When the (0 1 0) facet of YTl2 in Cmmm is calculated with r2SCAN meta-GGA, the work function is 3.47 eV.
When ilmenite sodium bismuthate(V) is calculated with r2SCAN meta-GGA, the conduction-band density of states effective mass is 0.40 m₀, the m*_DOS,h is 26.77 m₀, the smallest vertical gap to the next band up among states near the conduction band edge is 2.20 eV, the electron effective mass in the lightest direction is 0.38 m₀, the m*e along the heaviest axis is 0.51 m₀ and the magnitude of the exchange splitting of the conduction band edge is 0.00 eV.
We ran DFT (r2SCAN) on monoclinic lithium manganese dioxide in C2/m (start: r²SCAN) and found that its starting DFT (r2SCAN) gap for G0W0 is 1.83 eV.
We ran r2SCAN+rVV10 on Tl5Cu14Se10 in C2/m and found that its bulk modulus B0 is 50 GPa.